{"compound": "SnCd₄Se₅ (tin cadmium selenide)", "space_group": "I-4", "system": "under biaxial strain of +2% in the (001) plane", "method": "HSE06 hybrid DFT", "calculated smallest direct gap [eV]": 2.100}
{"compound": "SrTlO6I", "space_group": "P312", "method": "CAM-B3LYP", "calculated smallest direct gap [eV]": 6.280}
{"compound": "Ba1 F1 Na1 Se1", "space_group": "P4/nmm", "system": "constrained to the NaBaTeF lattice", "method": "HSE06 hybrid DFT", "calculated smallest direct gap [eV]": 3.167}
{"compound": "2H-SiC", "space_group": "P63mc", "method": "HSE06 hybrid DFT", "calculated smallest direct gap [eV]": 5.060, "observed": "SiC (cubic, F-43m): smallest direct gap = 6.0 eV (300 K)"}
{"compound": "InNbO4", "space_group": "F-43m", "method": "r²SCANh", "calculated smallest direct gap [eV]": 5.880}
{"compound": "BaCa₂As₂ (barium calcium arsenide)", "space_group": "P-3m1", "method": "DFT-LDA", "calculated smallest direct gap [eV]": 1.311}
{"compound": "Al3InS6", "space_group": "Cm", "system": "+3% biaxial strain in the (001) plane", "method": "CAM-B3LYP", "calculated smallest direct gap [eV]": 6.407}
{"compound": "O1 Sb1 Se1", "space_group": "I4/mmm", "method": "HSE06 hybrid DFT", "calculated smallest direct gap [eV]": 0.627, "hole mass (harmonic mean over directions) [m_e]": 0.514}
{"compound": "C1 Si9", "space_group": "I-4", "method": "DFT-LDA", "calculated smallest direct gap [eV]": 0.984}
{"compound": "Be2 N3 P1", "space_group": "Cmc2₁", "system": "at 10 GPa", "method": "M11-L", "calculated smallest direct gap [eV]": 5.665}
{"compound": "BaY2O4", "space_group": "Fd-3m", "method": "vdW-DF-cx", "calculated smallest direct gap [eV]": 3.796}
{"compound": "AgIn2AlF6", "space_group": "Fm-3m", "method": "HSE06 hybrid DFT", "calculated smallest direct gap [eV]": 3.928}